Calculated properties

crystal; system; functional; result
Pt(MeCp)Me3 adsorbed on Si(100)-(2×1), with one Cl on each dimer atom; associative (non-dissociative) adsorption at 0.85 nm⁻²; r2SCAN+rVV10; "shortest nonbonded distance from H of the adsorbed species to Cl of the substrate surface 2.79 angstrom; maximum adsorption-induced Pt–C bond length change 0.014 angstrom"
CH4 adsorbed on chlorinated monoclinic HfO2(-111), with 2.3 terminal Cl and 6.9 bridging Cl per nm²; coverage 0.76 per nm², intact; r2SCAN+rVV10; "shortest nonbonded distance from H of the adsorbed species to Cl of the substrate surface 3.10 angstrom; maximum adsorption-induced C–H bond length change 0.002 angstrom"